zinc-blende GaAs (F-43m), Zn on Ga's site next to a vacancy of As, in its lowest form at each charge
functional: HSE06 hybrid DFT
relaxation volume (charge +2, Fermi level at the valence band top): 21.1 Å³
relaxation volume (charge +2, Fermi level at the conduction band bottom): 58.6 Å³
slope of the formation energy with tensile biaxial strain in the (001) plane (charge +2, Fermi level at the valence band top): -109 meV/%
slope of the formation energy with tensile strain under uniaxial stress along [110] (charge +2, Fermi level at the valence band top, minimum over orientations): -64 meV/%
slope of the formation energy with tensile strain under uniaxial stress along [110] (charge +2, Fermi level at the valence band top, maximum over orientations): -43 meV/%

amorphous In-Ga-Zn-O (In:Ga:Zn = 1:3:2), Ga atom (bonded to 5 O; 3.73 Å from the defect) at an O vacancy holding one H (charge +1; as H on metal; the missing O was bonded to 2 Ga and 2 Zn; nearest metals Zn at 1.7 Å, Ga at 1.9 Å, Ga at 2.3 Å, Zn at 2.4 Å and Ga at 3.4 Å)
functional: LAK on r2SCAN geometries
remark: such values missed their lab check; a learned potential made the glass
quadrupole coupling C_Q of ⁷¹Ga: -19.8 MHz

rutile SnO2 (P42/mnm), Al–Al complex (Al(Sn)–Al(Sn)), charge 0, spin 1, about C1 symmetry, nucleus: Sn with 6 O at 2.05 to 2.21 Å, 2.21 Å from the atom with the most spin
functional: DD-PBE0 on HSE06 geometries
remark: the isotropic part lacks core polarization
isotropic ¹¹⁹Sn hyperfine coupling a: 77.4 MHz
axial ¹¹⁹Sn hyperfine coupling b (A∥ = a + 2b): 3.82 MHz

InGaZnO4 in the amorphous state, H atom (neighbours Zn at 1.71 Å (which has 3 O), Zn at 1.76 Å (3 O); nearest O at 2.82 and 2.90 Å) at an O vacancy holding one H (charge 0; as H on metal; the missing O was bonded to 1 Ga and 2 Zn; nearest metals Ga at 1.9 Å, Zn at 1.9 Å, Zn at 2.2 Å, Zn at 3.4 Å and Ga at 3.8 Å)
functional: LAK on r2SCAN geometries
remark: not checked against measurements; a learned potential made the glass; it may ionize in a larger cell; this form is never the stable one in HSE06
isotropic ¹H hyperfine coupling: 103 MHz
principal ¹H hyperfine value (smallest in size): 97.0 MHz
principal ¹H hyperfine value (middle in size): 99.0 MHz
principal ¹H hyperfine value (largest in size): 113 MHz

reaction Ni(CH2CHCH2)2(g) + H2(g) → Ni(s) + 2 CH3CHCH2(g)
functional: CCSD(T) with measured sublimation enthalpies
reaction enthalpy at 298 K: -1.40 eV

Ni(EtCp)2 adsorbed on Ni/Si-terminated NiSi(111) precovered with 1.3 (EtCp) per nm², surface cell area 1.54 nm²
functional: rev-vdW-DF2
remark: this method missed its lab check on clean surfaces
adsorption energy (negative if bound): -2.07 eV
change in adsorption energy from the clean surface (positive if weaker): 0.08 eV

AlOF (amorphous), ligand transfer F* + NbCl5 → Cl* + NbFCl4, which hands Cl to a top Al atom (originally bonded to 4 F and 2 O), 1.39 nm² surface cell
functional: transition-state theory on HSE06-D3(BJ)//r2SCAN+rVV10
remark: r2SCAN+rVV10 missed its lab check on barriers; a higher saddle may lie on the way; a lower path may exist; one site of one small amorphous model; the barrier may be largely the molecule's release from another site; the products lie above the transition state; the starting site has a lower form
log10 of the rate of crossing the barrier in s⁻¹ (from the gas at 1 Torr, per free site, 350 °C): 0.6
log10 of the rate constant of crossing the barrier in s⁻¹ (from the adsorbed state, 150 °C): -4.8
log10 of the rate constant of crossing the barrier in s⁻¹ (from the adsorbed state, 250 °C): -1.5
log10 of the rate constant of crossing the barrier in s⁻¹ (from the adsorbed state, 350 °C): 0.7

normal-density amorphous SiO2 generated by bond switching, one HF molecule
functional: transition-state theory on PBE0-D3(BJ) on r2SCAN+rVV10 geometries
remark: not checked against measurements; the glass is a bond-switching model; uncertain by an order of magnitude or more; a real film may be far more permeable
log10 of the permeability in mol/(m s Pa) (dilute gas, 200 °C, median over 5 cells): -16.4
log10 of the permeability in mol/(m s Pa) (dilute gas, 400 °C, median over 5 cells): -16.0
log10 of the permeability in mol/(m s Pa) (dilute gas, 900 °C, median over 5 cells): -15.4

complexation equilibrium [Mn(H2O)6]²⁺ + I⁻ ⇌ [MnI(H2O)5]⁺ + H2O in water
functional: LC-ωPBE-D3(BJ)/SMD//B3LYP-D4 with no outer waters
remark: the same calculation in ωB97M-V/SMD missed its lab check; the method's mean absolute error on like measurements is 10.4 log units
log10 of the binding constant at 25 °C: 4.6

amorphous indium-zinc oxide (5:1 In:Zn), In atom (neighbours O at 2.13, 2.17, 2.19, 2.20 and 2.37 Å; H at 1.91 Å; nearest metal Zn at 2.75 Å; 1.91 Å from the defect) at interstitial H (charge -1; as H on metal; nearest metals In at 1.9 Å, In at 1.9 Å, In at 3.2 Å, In at 3.2 Å and In at 3.5 Å)
functional: LAK on r2SCAN geometries
remark: such values missed their lab check, which had only other elements; a learned potential made the glass; usually not the lowest form at this charge; includes a lasting rearrangement of the glass
quadrupole coupling C_Q of ¹¹⁵In: 192 MHz
field-gradient asymmetry η: 0.69

(111) surface of iridium with 25% of its fcc hollows occupied by oxygen in a 2×2 superstructure, F atom (bonded to Si, and to Ir of the surface) of intact adsorbed SiMe3F, adsorbed at a surface density of 0.98 × 10¹⁴ per cm²
functional: r2SCAN on r2SCAN+rVV10 geometries
Bader charge of F (ground state): -0.85 e
Bader charge of F (with the core hole, counting its charge): -0.08 e
adsorbate's gain of Bader electrons with the core hole (which overstates the charge transfer): 0.17

wurtzite GaN, Sc–vacancy complex (Sc(Ga)–V(N)), charge +2, spin 1/2, about Cs symmetry, nucleus: Ga with 3 N at 1.88 to 1.90 Å, 3.34 Å from the atom with the most spin, mean of 2 alike
functional: r2SCAN on HSE06 geometries
quadrupole coupling eQVzz/h of ⁶⁹Ga: 79.5 MHz
net spin on the atom (in its Voronoi cell): 0.153 electrons

β-Si3N4(0001) (NH2: 6.0/nm², NH: 6.0/nm²), reaction N-SiH2(NHtBu)* + NH2 → N-SiH(NHtBu)* + NH3 (hydrogen abstraction by a radical; following N-H* + SiH2(NHtBu)2 → N-SiH2(NHtBu)* + tBuNH2; the grafted Si is bonded to one NH of the surface), 1.50 nm² supercell
functional: r2SCAN+rVV10
remark: not checked against measurements
reaction energy (from the separated reactants to the separated products): -0.78 eV
reaction energy (from the separated reactants to the separated products, at the best site found): -0.85 eV
reaction energy (from the separated reactants to the adsorbed products, before desorption): -1.09 eV
desorption energy of the gaseous product: 0.31 eV

fluorinated monoclinic HfO2(001), with 7.6 bridging F per nm², F atom (in ClF2; bonded to Cl; F-Cl 1.65 Å) of reacted ClF3 (split into ClF2 (on O) and F (on Hf)), coverage 0.95 per nm²
functional: r2SCAN ΔSCF on r2SCAN+rVV10 geometries
remark: its lab check passed, but had no case like this; one of several forms of this termination; the surface is metastable, as it has a lower form; other products may be lower; less sure, as electrons probably drifted into a level that the hole pulls down
core-level F 1s binding energy (from the vacuum level of the adsorbate-free surface, calibrated to one measured line): 692.57 eV

zinc blende GaP (F-43m), Cd–H complex (Cd(Ga)–H(i)), charge -1, spin 1/2, about C3v symmetry, nucleus: Ga with 4 P at 2.34 to 2.36 Å, 4.89 Å from the atom with the most spin, mean of 3 alike
functional: PBEsol on HSE06 geometries
remark: this charge is never the stable one
net spin on the atom (in its Voronoi cell): 0.006 electrons

one additional N atom incorporated in an amorphous Ru70Ta30 matrix, in one cell, at the highest saddle of the easiest endless path, with nearby atoms Ru 1.97, Ru 2.00, Ru 2.01, Ru 2.09, Ta 2.13, Ta 2.59 Å away
functional: r2SCAN meta-GGA
remark: a learned potential made the glass; no mode is imaginary here, as the unstable one also moves the host
vibrational frequency of N in the fixed host (lowest of three modes): 211 cm⁻¹
vibrational frequency of N in the fixed host (middle of three modes): 494 cm⁻¹
vibrational frequency of N in the fixed host (highest of three modes): 636 cm⁻¹

the reaction MoOCl* → MoO* + Cl* on Si-terminated Mo3Si(110) precovered with 11.8 O per nm², 1.35 nm² cell
functional: harmonic transition-state theory on optB88-vdW//rev-vdW-DF2
remark: the same calculation in rev-vdW-DF2 missed its lab check on clean surfaces' barriers; the surface itself rearranges; the layer rearranges into a higher form than its reference, and a lower one may exist; the layer has a lower arrangement that the search missed; the barrier may be too high, as the path starts above the reactants' lowest state
log10 of the forward rate constant in s⁻¹ (200 °C): -5.4
log10 of the forward rate constant in s⁻¹ (300 °C): -2.3
log10 of the forward rate constant in s⁻¹ (400 °C): -0.2

diamond cubic Si, As–Pt complex (As(Si)–Pt(Si)), lowest-energy configuration for each charge state
functional: DD-r2SCAN
relaxation volume (charge +1, Fermi level at the valence band top): 0.2 Å³
relaxation volume (charge +1, Fermi level at the conduction band bottom): -2.6 Å³
slope of the formation energy with tensile biaxial strain in the (001) plane (charge +1, Fermi level at the valence band top): -1 meV/%
slope of the formation energy with tensile strain under uniaxial stress along [110] (charge +1, Fermi level at the valence band top, minimum over orientations): -65 meV/%
slope of the formation energy with tensile strain under uniaxial stress along [110] (charge +1, Fermi level at the valence band top, maximum over orientations): 63 meV/%

4H-SiC, C–C complex (C(Si)–C(i)), 4H polytype, charge +1, spin 1/2, on the quasi-cubic site of Si, about Cs symmetry, nucleus: C with 1 C at 1.47 Å and 3 Si at 1.92 to 2.04 Å, 2.41 Å from the atom with the most spin
functional: r2SCAN on HSE06 geometries
remark: in a test radical the isotropic part was over 25% off the all-electron value
isotropic ¹³C hyperfine coupling a: 35.0 MHz
axial ¹³C hyperfine coupling b (A∥ = a + 2b): 2.59 MHz

amorphous In-Ga-Zn oxide (In:Ga:Zn = 1:4:1), O atom (neighbours Ga at 1.92 Å (which has 4 O), Zn at 1.95 Å (4 O), Ga at 2.00 Å (5 O), Ga at 2.01 Å (4 O); 2.87 Å from the defect) at an O vacancy (charge 0; the missing O was bonded to 2 Ga; nearest metals Ga at 1.7 Å, Ga at 1.7 Å, Zn at 2.7 Å, Ga at 2.9 Å and Zn at 3.1 Å)
functional: r2SCAN ΔSCF
remark: not checked against measurements; a learned potential made the glass
core-level O 1s binding-energy shift (relative to its element's mean in the defect-free film): 0.59 eV

amorphous indium-gallium oxide (1:2 In:Ga), O atom (bonded to 1 In and 3 Ga; 3.43 Å from the defect) at an O vacancy (charge +2; the missing O was bonded to 1 In and 2 Ga; nearest metals Ga at 2.0 Å, Ga at 2.3 Å, In at 2.5 Å, Ga at 2.9 Å and Ga at 3.1 Å)
functional: HSE06 on r2SCAN geometries
remark: such values missed their lab check; a learned potential made the glass
quadrupole coupling C_Q of ¹⁷O: -2.94 MHz

wurtzite ZnO, Mn-for-Zn substitution (Mn(Zn)), defect conc. 1E20/cm3, q = +1, 4 unpaired e⁻, excl. free-carrier scattering
functional: HSE06 (partly with r2SCAN force constants) + T-matrix and Boltzmann transport
remark: the same calculation in r2SCAN missed its lab check on dopants that give free carriers; the defect's scattering is probably a little low; leaves out scattering by the defect's spin or reorientation; from a small supercell, whose images affect the defect strongly
mean phonon-defect scattering rate (1.5 THz): 4.5 ns⁻¹
mean phonon-defect scattering rate (2 THz): 15 ns⁻¹
mean phonon-defect scattering rate (3 THz): 31 ns⁻¹
mean phonon-defect scattering rate (4 THz): 29 ns⁻¹

(0001) facet of LaF3, ligand transfer F* + CF3COOH → CF3COO* + HF, which hands CF3COO to a top La atom (originally bonded to 9 F), 1.33 nm² surface cell
functional: r2SCAN+rVV10
remark: the saddle covers only part of the step; the saddle may be that of another motion
zero-point correction to the activation barrier (from the adsorbed state): -0.04 eV
zero-point correction to the transition-state energy (relative to the separated reactants): -0.01 eV

amorphous Ga-Zn oxide (Ga:Zn = 1:5), O atom (bonded to 4 Zn; to 3 Zn without the defect; 3.62 Å from the defect) at interstitial H (charge -1; as a hydroxyl; nearest metals Zn at 2.4 Å, Zn at 2.6 Å, Zn at 2.7 Å, Zn at 2.7 Å and Zn at 2.7 Å)
functional: r2SCAN meta-GGA
remark: such values missed their lab check; a learned potential made the glass; metals trap two of the electrons, and in HSE06 such forms are almost never as stable as charge +1; includes a lasting rearrangement of the glass
quadrupole coupling C_Q of ¹⁷O: 1.63 MHz
field-gradient asymmetry η: 0.61

gaseous HfFCl2, name: dichlorofluorohafnium
functional: G0W0@ωB97X-D3(BJ)//ωB97X-D3(BJ)
remark: not checked against measurements
binding energy of occupied level 7 (counted from the highest, with levels of like energy grouped): 16.1 eV
binding energy of occupied level 8 (counted from the highest, with levels of like energy grouped): 24.9 eV
binding energy of occupied level 9 (counted from the highest, with levels of like energy grouped): 35.8 eV

otherwise H-covered diamond(001)-2×1, reaction PH2* → PH* + H* (decomposition of an adsorbed fragment; the group's H moves to a surface C atom that is bonded to its site) at the two atoms of one dimer (C-PH2 and bare C), 1.01 nm² surface cell
functional: ωB97M-V//r2SCAN+rVV10
remark: r2SCAN+rVV10 missed its lab check on barriers
activation barrier: 0.81 eV
reverse barrier: 1.90 eV

gas-phase dissociative electron attachment e⁻ + Hf(OMe)4(NMe3) → Hf(OMe)4⁻ + NMe3
functional: B2GP-PLYP-D3(BJ)//ωB97X-D3(BJ)
remark: not checked against measurements
thermochemical threshold energy at 0 K: 1.67 eV

amorphous indium-gallium oxide (2:1 In:Ga), In atom (bonded to 6 O at 2.08 to 2.31 Å), sample 5, generated by quenching, no defect introduced
functional: LAK on r2SCAN geometries
remark: such values missed their lab check, which had only other elements; a learned potential made the glass
quadrupole coupling C_Q of ¹¹⁵In: -256 MHz

clean Co(0001), intact adsorbed RuCp2, adsorbed at a surface density of 1.19 × 10¹⁴ per cm²
functional: r2SCAN on r2SCAN+rVV10 geometries
remark: partly dissociated, with a bond stretched by over 18%; at best metastable, as a reacted form is lower
work function with the adsorbate: 3.38 eV

bare hexagonal La2O3(0001), C atom (bonded to H, O and 2 C) of intact adsorbed iPrOH, coverage 0.83 per nm²
functional: r2SCAN on r2SCAN+rVV10 geometries
remark: a little less sure, as it converged slowly
Bader charge of C (with the core hole, counting its charge): -0.57 e
adsorbate's gain of Bader electrons with the core hole (which overstates the charge transfer): 0.12

SiHCl2 adsorbed on Si-terminated CoSi2(111) precovered with 2.7 Me-amd per nm², 1.49 nm² cell, Me-amd: N,N'-dimethylacetamidinate
functional: rev-vdW-DF2
remark: the layer has a lower arrangement that the search missed
net Bader charge on the adsorbate: -0.56 e
work function change on adsorption: 0.62 eV
highest harmonic wavenumber of the adsorbate: 2143 cm-1

surface reaction SiClOCH(CH3)2_ads → CH3CH(CH3)O_ads + SiCl_ads at the Si/Ti-terminated (0001) surface of Ti5Si3
functional: rev-vdW-DF2
remark: not checked against measurements; the program warned about an electronic state
reaction energy (each species adsorbed separately): -0.65 eV